Calculated properties

Within PBE0-D3(BJ)//ωB97X-D3(BJ), the gas-phase dissociative electron attachment e⁻ + LaCl3(OMe2) → LaCl3⁻ + Me2O (remark: not checked against measurements) is found to have a thermochemical onset at 0 K of -0.30 eV.
Within B2GP-PLYP-D3(BJ)//ωB97X-D3(BJ), the gas-phase ion-pair formation e⁻ + ZrCp2Me2 → ZrCp2Me⁺ + CH3⁻ + e⁻ (remark: not checked against measurements) is found to have a thermochemical onset at 0 K of 8.34 eV.
Within PBE0-D3(BJ)//ωB97X-D3(BJ), the gas-phase dissociative electron attachment e⁻ + AsMe2(NHMe) → AsMe(NHMe)⁻ + CH3 (remark: not checked against measurements) is found to have a thermochemical onset at 0 K of 2.01 eV.
the gas-phase electron-impact dissociative ionization IrI(CO)3 + e⁻ → I⁺ + Ir(CO)3 + 2e⁻ was studied in PBE0-D3(BJ)//ωB97X-D3(BJ) (remark: not checked against measurements; includes a large, rough spin-orbit shift), where its thermochemical onset at 0 K equals 13.36 eV.
the gas-phase dissociative ionization e⁻ + CuCp(C2H4) → CuCp⁺ + C2H4 + 2 e⁻ was studied in PBE0-D3(BJ)//ωB97X-D3(BJ) (remark: not checked against measurements), where its thermochemical onset at 0 K equals 9.26 eV.
I atom elimination from TaCl$_3$I upon gas-phase electron capture to leave the TaCl$_3$⁻ anion was studied in ωB97M-V//ωB97X-D3(BJ) (remark: not checked against measurements; a ground state's spin is unsure), where its thermochemical onset at 0 K equals 1.47 eV.
the gas-phase dissociative ionization e⁻ + SnMe3(OH) → SnMe3⁺ + OH + 2 e⁻ was studied in r²SCAN-D4//ωB97X-D3(BJ) (remark: not checked against measurements), where its thermochemical onset at 0 K equals 10.34 eV.
the gas-phase ion-pair formation e⁻ + AlMe3(C2H4) → AlMe3⁻ + C2H4⁺ + e⁻ was studied in CCSD(T)//ωB97X-D3(BJ) (remark: not checked against measurements), where its thermochemical onset at 0 K equals 10.78 eV.